1. Na + Nb system (two neutral atoms in free space), lowest electronic state found, head-on collision, by centre-of-mass energy: scalar-relativistic MP2 (remark: not checked against measurements) minimum interatomic separation R_min in a collision at 30 eV 1.261 Å, minimum interatomic separation R_min in a collision at 100 eV 0.948 Å, minimum interatomic separation R_min in a collision at 300 eV 0.697 Å, minimum interatomic separation R_min in a collision at 1000 eV 0.4866 Å, minimum interatomic separation R_min in a collision at 3000 eV 0.3177 Å
2. the reaction TaH3Cp2* → TaH2Cp2* + H* on Si-terminated TaSi2(10-12): rev-vdW-DF2 (remark: it probably has a faster way to split) length of the breaking Ta-H bond in the transition state 2.01 Å, imaginary frequency of the transition state (magnitude, rigid slab) 53 1/cm, Bader charge on the adsorbate in the transition state (net) -0.07 e, zero-point vibrational energy correction to the forward reaction barrier -0.03 eV